First-principles data

Calculations on cubic Ga4As3N in P-43m, no. 215 with WC (remark: doubtful: it includes the strain energy of another functional's geometry) yield a mixing enthalpy with respect to F-43m GaAs and F-43m GaN of 202.7 meV/atom.